First-principles data

Within PBEsol, the Σ41 (443)[1-10] symmetric tilt grain boundary in diamond-cubic Si (remark: from thin grains and few k-points, so it can be tenths of an eV off; the cell has a built-in field) is found to have an energy of the highest occupied state relative to the bulk valence-band top of -0.04 eV and a lowest empty level referenced to the bulk CBM of -0.02 eV. the Σ11 (113)[1-10] symmetric tilt grain boundary in diamond-cubic C was studied in r2SCAN (remark: from thin grains and few k-points, so it can be tenths of an eV off), where its energy of the highest occupied state relative to the bulk valence-band top equals -0.22 eV and its lowest empty level referenced to the bulk CBM equals -0.56 eV. Within PBEsol, the (-112) twin grain boundary in monoclinic ZrO2 (remark: from thin grains and few k-points, so it can be tenths of an eV off; the two grains' band edges are offset, which narrows the gap; a lower structure may exist; may depend on the cell's size) is found to have an energy of the highest occupied state relative to the bulk valence-band top of 0.08 eV and a lowest empty level referenced to the bulk CBM of 0.07 eV. Within r2SCAN, the Σ3 (441)/(225)[1-10] asymmetric tilt grain boundary in rock-salt MgO (remark: from thin grains and few k-points, so it can be tenths of an eV off; the two grains' band edges are offset, which narrows the gap) is found to have an energy of the highest occupied state relative to the bulk valence-band top of 0.84 eV and a lowest empty level referenced to the bulk CBM of -1.21 eV. Within r2SCAN, the (311) twin boundary in rutile SnO2 (remark: from thin grains and few k-points, so it can be tenths of an eV off) is found to have an energy of the highest occupied state relative to the bulk valence-band top of 0.24 eV and a lowest empty level referenced to the bulk CBM of -0.03 eV. Within PBEsol, the (121) twin boundary in monoclinic HfO2 (remark: from thin grains and few k-points, so it can be tenths of an eV off) is found to have an energy of the highest occupied state relative to the bulk valence-band top of 0.04 eV and a lowest empty level referenced to the bulk CBM of 0.06 eV. the beta-Ga2O3 (110) twin GB was studied in PBEsol (remark: from thin grains and few k-points, so it can be tenths of an eV off; a lower structure may exist), where its energy of the highest occupied state relative to the bulk valence-band top equals 0.14 eV and its lowest empty level referenced to the bulk CBM equals 0.00 eV. Within r2SCAN, the Σ99 (557)[1-10] symmetric tilt grain boundary in diamond-cubic Ge (remark: from thin grains and few k-points, so it can be tenths of an eV off; a lower structure may exist; may depend on the cell's size) is found to have an energy of the highest occupied state relative to the bulk valence-band top of -0.19 eV and a lowest empty level referenced to the bulk CBM of -0.02 eV. Within r2SCAN, the (211) twin boundary in rutile TiO2 (remark: from thin grains and few k-points, so it can be tenths of an eV off; may depend on the cell's size) is found to have an energy of the highest occupied state relative to the bulk valence-band top of -0.06 eV and a lowest empty level referenced to the bulk CBM of 0.09 eV.